Simulation summary

- Ba6Te3SeS2 (C2/m): r2SCAN+rVV10 mean Bader basin volume (Ba) 29.0 Å³, mean Bader basin volume (Te) 53.4 Å³, mean Bader basin volume (Se) 44.2 Å³, mean Bader basin volume (S) 40.1 Å³
- Ba13Ca2 (P-1): DFT (r2SCAN) elastic constant (C45) 0.0 GPa, elastic constant (C46) 1.2 GPa, elastic constant (C56) 0.6 GPa
- SrLa2Co3O9 (C2/c): r2SCAN+U mean Bader charge (Sr) 1.63 e, mean Bader charge (La) 2.17 e, mean Bader charge (Co) 1.72 e, mean Bader charge (O) -1.24 e
- MgCr2S4 (P-3m1): r2SCAN+rVV10 Curie temperature 296 K, mean field temperature 495 K, Curie Weiss temperature 495 K, magnon bandwidth 124 meV, spin wave stiffness 118 meV Å², exchange stiffness 2.3 pJ/m
- C12H12BN8O4PbRe (P-1): r2SCAN+rVV10 electron mass within layers 34 m_e, electron density of states mass 14 m_e, effective density of conduction states at 300 K 1.3e+21 per cm³, distance to the next conduction band 0.00 eV, hole mass 6.4 m_e, hole mass within layers 4.9 m_e
- AuCu3-type NpPd3, 237Np Mössbauer parameters: DFT (r2SCAN) isomer shift against NpAl2 (Np) -24 mm/s, quadrupole coupling (Np) 0.00 mm/s
- VAlGe (Fdd2): DFT (r2SCAN) mean Bader charge (V) 0.53 e, mean Bader charge (Al) 0.87 e, mean Bader charge (Ge) -1.40 e
- Ba2MgPd3Sn4 (P-4m2): DFT (r2SCAN) interband ε2 (3 eV) 7.3, interband ε2 (5 eV) 5.8
- Y5Pa2O12 (C2/m): DFT (r2SCAN) electron mass (along b) 4.3 m_e
- Sm3GaC (Pm-3m): DFT (r2SCAN) electrons per atom (filled shells, Sm 5d) 1.9, electrons per atom (filled shells, Ga 4s) 1.3, band centre from the Fermi level (filled shells, Ga 4s) -5.38 eV, electrons per atom (filled shells, Ga 4p) 2.6, band centre from the Fermi level (filled shells, Ga 4p) -0.88 eV, electrons per atom (filled shells, C 2p) 3.2
- SO2ClF (Pca21): r2SCAN+rVV10 calculated least direct gap 5.51 eV
- Y3PtCu3 (Imm2): DFT (r2SCAN) plasma frequency 3.81 eV, rms Fermi velocity 3.97 ×10⁵ m/s, resistivity times mean free path 15.0 ×10⁻¹⁶ Ω m², lowest plasma frequency 3.55 eV, highest plasma frequency 4.29 eV, resistivity times mean free path along best axis 11.9 ×10⁻¹⁶ Ω m²
- SrNi12B6 (R-3m): DFT (r2SCAN) mean Bader basin volume (Sr) 16.4 Å³, mean Bader basin volume (Ni) 10.7 Å³, mean Bader basin volume (B) 8.0 Å³
- Ti5Ge2Bi (I4/mcm): DFT (r2SCAN) interband ε2 (3 eV) 12, interband ε2 (5 eV) 11
- LaPd2SnP (P4/nmm): DFT (r2SCAN) plasma frequency 3.81 eV, rms Fermi velocity 5.51 ×10⁵ m/s, resistivity times mean free path 19.6 ×10⁻¹⁶ Ω m², lowest plasma frequency 3.32 eV, highest plasma frequency 4.04 eV, resistivity times mean free path along best axis 17.7 ×10⁻¹⁶ Ω m²
- La4RhZn (F-43m): DFT (r2SCAN) volume 29.1 Å³/atom
- FeON (I4/mmm): DFT (r2SCAN) shear modulus 59.0 GPa, Young's modulus 157 GPa, Poisson ratio 0.33, density 4.51 g/cm³, hydrostatic bulk modulus 150 GPa, universal anisotropy index 1.4
- Ba6GaI5 (C2/m): r2SCAN+rVV10 mean Bader basin volume (Ba) 32.4 Å³, mean Bader basin volume (Ga) 55.4 Å³, mean Bader basin volume (I) 52.6 Å³
- La2Pd5Al3 (Ibam): DFT (r2SCAN) resistivity times mean free path along worst axis 22.3 ×10⁻¹⁶ Ω m²
- Rb6ZnS4 (P6_3mc): r2SCAN+rVV10 electron mass (in the ab plane) 0.41 m_e, electron mass (along c) 0.49 m_e
- Hf2CrPt9 (P4/mmm): DFT (r2SCAN) plasma frequency 3.38 eV, rms Fermi velocity 3.24 ×10⁵ m/s, resistivity times mean free path 16.5 ×10⁻¹⁶ Ω m², lowest plasma frequency 2.96 eV, highest plasma frequency 3.57 eV, resistivity times mean free path along best axis 14.4 ×10⁻¹⁶ Ω m²
- Y4PSe2 (R-3m): r2SCAN+rVV10 nearest neighbours (Y–P) 2.76 Å, nearest neighbours (Y–Se) 2.90 Å
- YInGa2 (P4/mmm): DFT (r2SCAN) volume 21.0 Å³/atom
- Cs2NaMn(CN)6 (P2_1/c): DFT (r2SCAN) electron mass (along b) 11 m_e, electron mass (at 11° from a) 22 m_e
- LaCuSi (P6_3/mmc): DFT (r2SCAN) permittivity at 633 nm (ε1) 2.8, permittivity at 633 nm (ε2) 13
- SrPtGa2 (Cmcm): DFT (r2SCAN) unscreened plasma energy of free electrons 4.63 eV, least unscreened plasma energy over polarisations 3.09 eV, lowest plasmon 12.23 eV, plasmonic quality −ε1/ε2 at 633 nm 0.44, sunlight absorbed by an opaque piece 37 %, daylight through a 10 nm film 27 %
- Na8Mn4O11 (P1): hybrid DFT (HSE06) calculated band gap 3.03 eV
- C6H6F4N2O3 (P2_1): hybrid DFT (HSE06) calculated least direct gap 4.36 eV, calculated band gap with spin-orbit coupling 4.36 eV
- V2Mo3Al (C2/m): DFT (r2SCAN) resistivity times mean free path along worst axis 19.8 ×10⁻¹⁶ Ω m²
- NiRhCu (P3m1): DFT (r2SCAN) magnetisation 0.41 T, spin polarisation at Fermi level -40 %
- Ba3SrNi (Pm-3m): DFT (r2SCAN) interband ε2 (3 eV) 4.2, interband ε2 (5 eV) 1.7
- C12H8N2O9P2VZn2 (P-1): r2SCAN+rVV10 Curie Weiss temperature 0.52 K